[HSE06] SrPt₂Cd₄ (#136): electronic DOS in a window of about ±0.4 eV centered on the Fermi energy = 0.312 states/eV per atom
[r²SCAN] BaAu₂SnSb (#119), neutral antimony vacancy defect (VSb), 25-atom cell: electronic DOS in a window of about ±0.4 eV centered on the Fermi energy = 0.442 states/eV per atom